Al₂InN₆Y₃ (#156) / GGA-PBEsol / hole mass (harmonic mean over directions) 0.812 m_e
pyrite P₂Pt, +3% biaxial strain in the (001) plane / r²SCAN (remark: doubtful) / hole mass (harmonic mean over directions) 0.230 m_e
K₂Se₃ (#36) / LDA / hole mass (harmonic mean over directions) 0.898 m_e
baddeleyite-type O₂Ti (#14), -1.5% biaxial strain in the (010) plane, other dimensions held / GGA-PBEsol (remark: doubtful) / hole mass (harmonic mean over directions) 1.321 m_e [measured: unstrained O2Ti (anatase, I41/amd): hole mass = 0.8 m_e (298 K)]
Al₃In₂N₅ (#160), +2% biaxial strain in the (0001) plane, other dimensions held / LDA / hole mass (harmonic mean over directions) 0.497 m_e
LiAlSe2 (Pna21) / WC / hole mass (harmonic mean over directions) 0.693 m_e
Mo₃O₁₂W (#6) / rVV10 / hole mass (harmonic mean over directions) 1.772 m_e
S₃SeW₂ (#8), at 4 GPa / GFN1-xTB (tight binding) / hole mass (harmonic mean over directions) 0.506 m_e
Ge2As2Te5 (P-3m1), +3% uniaxial strain along [11-20] / LDA (remark: doubtful: the gap is so narrow that the bands may be inverted) / hole mass (harmonic mean over directions) 0.102 m_e
MgSe₃Zn₂ (#44), +4.5% uniaxial strain along [001] / RPBE / hole mass (harmonic mean over directions) 0.322 m_e / energy relative to the unstrained cell 6.468 meV/atom / uniaxial stress, positive in tension 1.905 GPa
S₂SeZn₃ (#156), +1.5% biaxial strain in the (0001) plane / GGA-PBE / hole mass (harmonic mean over directions) 0.371 m_e / energy relative to the unstrained cell 3.752 meV/atom / mean in-plane stress, positive in tension 1.905 GPa
AuC₂GaO₆ (#148) / LDA (remark: doubtful) / hole mass (harmonic mean over directions) 2.452 m_e
InGa2P3 (Cmc21), +2% uniaxial strain along [100], other dimensions held / GGA-PBE / hole mass (harmonic mean over directions) 0.192 m_e / energy relative to the unstrained cell 3.322 meV/atom / uniaxial stress, positive in tension 2.440 GPa
Pb2TiSnO6 (P4mm), +3.6% biaxial strain in the (110) plane, other dimensions held / GGA-PBE / hole mass (harmonic mean over directions) 0.716 m_e
WMo3Te8 (Imm2), at 3 GPa / r²SCAN+rVV10 / hole mass (harmonic mean over directions) 1.271 m_e
C40 CrSi₂ / GGA-PBEsol / hole mass (harmonic mean over directions) 1.052 m_e [measured: hole mass = 5 m_e (C40, density-of-states, approximate)]
CaO₆Sn₂Sr (#123), at 12 GPa / GGA-PBEsol (remark: doubtful) / hole mass (harmonic mean over directions) 0.945 m_e
O₆Si₂Ti (#21), on the lattice of SnSi2O6 / r²SCAN / hole mass (harmonic mean over directions) 2.250 m_e
AlCu₃In₂O₆ (#12), +1% biaxial strain in the (001) plane / GGA-PBEsol (remark: doubtful) / hole mass (harmonic mean over directions) 3.341 m_e
berndtite (S₂Sn) (#164) / PBEsol+D3 / hole mass (harmonic mean over directions) 0.615 m_e
MoS₂Se₂W (#187) / GGA-PBE / hole mass (harmonic mean over directions) 0.748 m_e
quartz-type GeO₂, +3% biaxial strain in the (0001) plane / LAK (remark: doubtful) / hole mass (harmonic mean over directions) 3.791 m_e
CdGa₂GeN₄ (#82), +1.5% biaxial strain in the (001) plane, other dimensions held / GGA-PBEsol / hole mass (harmonic mean over directions) 0.264 m_e / energy relative to the unstrained cell 6.075 meV/atom / mean in-plane stress, positive in tension 5.337 GPa
La₂O₆TiZn (#148), -3% biaxial strain in the (0001) plane / GGA-PBEsol / hole mass (harmonic mean over directions) 0.817 m_e / energy relative to the unstrained cell 24.27 meV/atom / mean in-plane stress, positive in tension -10.64 GPa